DFT results

Q: What does r2SCAN+U+rVV10 give for Na3MnBr6 [C2/c, #15]?
A: The mh* along [10−1] is 1.7 m_e, the hole effective mass along b is 9.4 m_e and the hole effective mass at 30° from the a* axis is 34 m_e.

Q: What does r2SCAN+rVV10 give for Na2SrZrCl8 [P2/m]?
A: The Vzz at the Na nucleus is 0.59 ×10²¹ V/m², the EFG asymmetry parameter η at the Na site is 0.29, the magnitude of the Na quadrupole coupling constant is 1.48 MHz, the highest nuclear quadrupole resonance frequency of sodium is 0.751 MHz, the Vzz at the Sr nucleus is -10.6 ×10²¹ V/m² and the EFG asymmetry parameter η at the Sr site is 0.56.